Computed values

Task: estimate the DFT (r2SCAN) result for NbMnGe (space group P-62m, No. 189).
Answer: ΔHf -0.4 eV per atom

Q: What does mBJ give for BaAg₄Te₃ (space group Cmcm, No. 63)?
A: The theoretical minimum direct gap minus fundamental gap with the modified Becke–Johnson potential is 0.00 eV.

Q: What does Boltzmann equation in r2SCAN give for MgHgTe₂ (space group R3m, No. 160)?
A: The max-to-min anisotropy ratio of the phonon thermal conductivity at 300 K from r²SCAN BTE calculations is 1.53, the smallest principal value of the lattice thermal conductivity tensor at 300 K from the Boltzmann transport equation with r²SCAN is 1.32 W/m·K, the mean phonon Γ/ω (r2SCAN, 300 K) is 5.4 % and the r2SCAN BTE lattice thermal conductivity at 300 K, averaged over x, y and z is 1.78 W/m·K.

Q: What does r2SCAN+rVV10 give for CoSbS (cobalt antimony sulfide) (space group P2₁3, No. 198)?
A: The density ρ is 7.21 g/cc, the formation energy with respect to competing phases is 17 meV/atom and the energy of cohesion is 4.01 eV per atom.
Experiment gives CoSbS (P213) a density of 7.08 g/cm³ (ullmannite type, high-pressure modification, 298 K, X-ray density).

Task: estimate the r2SCAN, without spin-orbit coupling, over all directions result for CaHfS₃ (calcium hafnium sulfide) (space group Pnma, No. 62).
Answer: electron band mass 0.57 m₀

Q: What does r2SCAN+rVV10 give for HgCdSn2Sb4 (space group I-4)?
A: The bulk modulus B is 45 GPa.

Q: What does hybrid DFT (HSE06) give for Ca₅Sb₂Te₂ (space group Cmce, No. 64)?
A: The ΔHf is -1.4 eV per atom.

Task: estimate the DFT-PBEsol result for Sr₃Ag₁₁ (space group Immm, No. 71).
Answer: average volume per atom 22 Å3/atom

Task: estimate the DFT (r2SCAN) result for ScCuGe (space group P-62m).
Answer: theoretical band gap 0.0 eV

Q: What does rev-vdW-DF2 give for Rh2In5 (space group C2/m)?
A: The density ρ is 9.00 g/cc, the formation energy with respect to competing phases is 42 meV/atom and the DOS at the Fermi level is 0.35 per eV per atom.

Q: What does DFT (r2SCAN) give for CaGa₂S₄ (calcium thiogallate) (space group Cccm, No. 66)?
A: The shear modulus is 26 GPa and the elastic modulus (E) is 66 GPa.

Task: estimate the hybrid DFT (HSE06) result for Ba₂Cu₂S₃ (space group C2/m, No. 12).
Answer: theoretical band gap 1.8 eV

Q: What does r2SCAN+rVV10 give for rock-salt ScS (space group Fm-3m)?
A: The net magnetic moment μ is 0.0 Bohr magnetons per atom.

Task: estimate the DFT (r2SCAN) result for the (100) surface plane of Mn₅Co₆As (space group Cmmm, No. 65).
Answer: workfunction 4.4 eV

Q: What does DFT (r2SCAN) give for the (110) surface plane of Y₁₂Ni₆Cd (space group Im-3, No. 204)?
A: The surface energy σ is 1.1 J/m^2.

Task: estimate the r2SCAN+rVV10 result for the (001) surface plane of RbAg₃Te₂ (space group C2/m, No. 12).
Answer: valence band maximum below the vacuum level 2.6 eV